Simulation summary

Task: estimate the RPA, on RPBE's structures result for the (001) face of orthorhombic Au2GaGe3As in Fmm2, No. 42.
Answer: E_ads^RPA(OH) 1.12 eV

Task: estimate the RPA, on RPBE's structures result for the (01-11) face of trigonal PdRhTe2 in P-3m1, No. 164 (sites: 1).
Answer: E_ads^RPA(OH) 0.99 eV

Task: estimate the RPA, on RPBE's structures result for the (001) face of orthorhombic Rh2Au3Zn3 in Pmma, No. 51 (sites: 1).
Answer: E_ads^RPA(OH) 1.53 eV

Q: What does RPA, on RPBE's structures give for the (110) face of cubic RhZn in Pm-3m, No. 221?
A: The E_ads^RPA(OH) is 0.11 eV.